{"compound": "LaTiB4", "space_group": "P6/mmm, no. 191", "method": "r2SCAN", "La 5d orbital occupancy per atom": 2.2, "DOS-weighted average of E − E_F over occupied La 5d states [eV]": -2.71, "La 4f orbital occupancy per atom": 0.3, "DOS-weighted average of E − E_F over occupied La 4f states [eV]": -1.43, "Ti 3d orbital occupancy per atom": 2.7, "DOS-weighted average of E − E_F over occupied Ti 3d states [eV]": -2.88}
{"compound": "KZnMnBr5", "space_group": "C2/c, no. 15", "method": "r2SCAN+U+rVV10", "Br 4p orbital occupancy per atom": 5.6, "occupied Br 4p band center relative to the valence band maximum [eV]": -1.72}
{"compound": "AgGa2", "space_group": "I4/mcm, no. 140", "method": "r2SCAN", "Ag 4d orbital occupancy per atom": 9.7, "DOS-weighted average of E − E_F over occupied Ag 4d states [eV]": -5.74, "Ga 4s orbital occupancy per atom": 1.3, "DOS-weighted average of E − E_F over occupied Ga 4s states [eV]": -5.70, "Ga 4p orbital occupancy per atom": 2.0, "DOS-weighted average of E − E_F over occupied Ga 4p states [eV]": -3.72}
{"compound": "Cs3HgCd2F9", "space_group": "P-3m1", "method": "r2SCAN", "Cs 5p orbital occupancy per atom": 6.0, "occupied Cs 5p band center relative to the valence band maximum [eV]": -5.54, "Hg 5d orbital occupancy per atom": 9.9, "occupied Hg 5d band center relative to the valence band maximum [eV]": -3.96, "Cd 4d orbital occupancy per atom": 9.9, "occupied Cd 4d band center relative to the valence band maximum [eV]": -5.56}
{"compound": "PbSnCl4", "space_group": "P21/c", "method": "r2SCAN+rVV10", "Pb 6s orbital occupancy per atom": 2.0, "occupied Pb 6s band center relative to the valence band maximum [eV]": -6.86, "Pb 6p orbital occupancy per atom": 1.2, "Sn 5s orbital occupancy per atom": 1.9, "occupied Sn 5s band center relative to the valence band maximum [eV]": -4.77, "Sn 5p orbital occupancy per atom": 1.3}
{"compound": "K2SrCdBi2", "space_group": "Pmc21", "method": "r2SCAN+rVV10", "Bi 6p orbital occupancy per atom": 4.7, "occupied Bi 6p band center relative to the valence band maximum [eV]": -1.40}
{"compound": "K6BaI8", "space_group": "Fm-3m, no. 225", "method": "r2SCAN+rVV10", "K 3p orbital occupancy per atom": 6.0, "occupied K 3p band center relative to the valence band maximum [eV]": -12.26, "Ba 5p orbital occupancy per atom": 6.0, "occupied Ba 5p band center relative to the valence band maximum [eV]": -11.65, "I 5p orbital occupancy per atom": 5.7, "occupied I 5p band center relative to the valence band maximum [eV]": -0.58}
{"compound": "CsScGeS4", "space_group": "P21/m", "method": "r2SCAN+rVV10", "Cs 5p orbital occupancy per atom": 6.0, "occupied Cs 5p band center relative to the valence band maximum [eV]": -7.92, "Sc 3d orbital occupancy per atom": 1.5, "Ge 4s orbital occupancy per atom": 1.2, "occupied Ge 4s band center relative to the valence band maximum [eV]": -10.20, "Ge 4p orbital occupancy per atom": 2.2}
{"compound": "ThGaAl", "space_group": "P-6m2", "method": "r2SCAN", "Ga 4p orbital occupancy per atom": 2.3, "DOS-weighted average of E − E_F over occupied Ga 4p states [eV]": -2.83, "Al 3p orbital occupancy per atom": 2.0, "DOS-weighted average of E − E_F over occupied Al 3p states [eV]": -3.03}
{"compound": "Al5As2PSe3", "space_group": "Pmm2, no. 25", "method": "r2SCAN", "Al 3p orbital occupancy per atom": 1.7, "As 4s orbital occupancy per atom": 1.4, "occupied As 4s band center relative to the valence band maximum [eV]": -11.24, "As 4p orbital occupancy per atom": 3.9, "occupied As 4p band center relative to the valence band maximum [eV]": -2.99, "P 3p orbital occupancy per atom": 4.0}
{"compound": "Au3Bi5Sb", "space_group": "P31m, no. 157", "method": "r2SCAN+rVV10", "Sb 5s orbital occupancy per atom": 1.8, "DOS-weighted average of E − E_F over occupied Sb 5s states [eV]": -9.08, "Sb 5p orbital occupancy per atom": 3.4, "DOS-weighted average of E − E_F over occupied Sb 5p states [eV]": -2.91}
{"compound": "Ag2PbNpI8", "space_group": "P-1", "method": "r2SCAN+U", "Ag 4d orbital occupancy per atom": 9.9, "occupied Ag 4d band center relative to the valence band maximum [eV]": -2.72, "Pb 6s orbital occupancy per atom": 2.0, "occupied Pb 6s band center relative to the valence band maximum [eV]": -7.23, "Pb 6p orbital occupancy per atom": 1.5, "Np 6d orbital occupancy per atom": 2.3}